According to r2SCAN+rVV10 with HSE06 band edges, a native silver interstitial in Ag3NbS4 [P-43m] (in the growth environment that most promotes this defect) has a formation energy ΔEf with the Fermi level at the center of the bandgap of 0.98 eV.
At the r2SCAN level, the (101) surface of BaCaSn [Pnma] (BaSn-terminated, with Ba beneath) shows a scalar surface stress ½ Tr f (positive if tensile) of 0.1 N/m.